Compound & System & Method & Remark & Result \\
\hline
gaseous GaMe3(AsH3) & name: (arsine)trimethylgallium & G0W0@ωB97X-D3(BJ)//ωB97X-D3(BJ) & not checked against measurements & binding energy of occupied level 8 (counted from the highest, with levels of like energy grouped) 21.4 eV; binding energy of occupied level 9 (counted from the highest, with levels of like energy grouped) 21.7 eV; binding energy of occupied level 10 (counted from the highest, with levels of like energy grouped) 24.6 eV \\
gaseous GaH2(SiMe3) & name: dihydrido(trimethylsilyl)gallium & G0W0@ωB97X-D3(BJ)//ωB97X-D3(BJ) & not checked against measurements & binding energy of occupied level 8 (counted from the highest, with levels of like energy grouped) 16.1 eV; binding energy of occupied level 9 (counted from the highest, with levels of like energy grouped) 22.1 eV; binding energy of occupied level 10 (counted from the highest, with levels of like energy grouped) 23.0 eV; binding energy of occupied level 11 (counted from the highest, with levels of like energy grouped) 25.8 eV \\
gaseous SbBr2(NH2) & name: amidodibromoantimony & G0W0@ωB97X-D3(BJ)//ωB97X-D3(BJ) & not checked against measurements & binding energy of occupied level 8 (counted from the highest, with levels of like energy grouped) 13.9 eV; binding energy of occupied level 9 (counted from the highest, with levels of like energy grouped) 17.1 eV; binding energy of occupied level 10 (counted from the highest, with levels of like energy grouped) 18.2 eV; binding energy of occupied level 11 (counted from the highest, with levels of like energy grouped) 23.8 eV; binding energy of occupied level 12 (counted from the highest, with levels of like energy grouped) 24.3 eV; binding energy of occupied level 13 (counted from the highest, with levels of like energy grouped) 27.1 eV \\
gaseous Sn(OMe)4 & name: tetramethoxotin & G0W0@ωB97X-D3(BJ)//ωB97X-D3(BJ) & not checked against measurements & binding energy of occupied level 8 (counted from the highest, with levels of like energy grouped) 16.0 eV; binding energy of occupied level 9 (counted from the highest, with levels of like energy grouped) 16.0 eV; binding energy of occupied level 10 (counted from the highest, with levels of like energy grouped) 17.7 eV; binding energy of occupied level 11 (counted from the highest, with levels of like energy grouped) 22.2 eV; binding energy of occupied level 12 (counted from the highest, with levels of like energy grouped) 30.5 eV \\